{"compound": "amorphous HfO2 with 6.7 OH per nm²", "system": "reaction [C4H10O3P]H* + HfI4 → [C4H10O3P]HfI3* + HI at a full inhibitor layer of butylphosphonic acid (bound by BuPO3H2 + OH* → PC4H10O3* + H2O; 3.3 per nm²), 1.19 nm² cell, gas at 10 Pa", "method": "transition-state theory on optB88-vdW//r2SCAN+rVV10", "remark": "not checked against measurements; from a constrained structure, not a true saddle; one patch of a glass that a learned potential made; the top may be a constrained point on the way into the layer; with estimated vibrations", "log10 of the reverse rate constant in s⁻¹ (250 °C)": 7.0}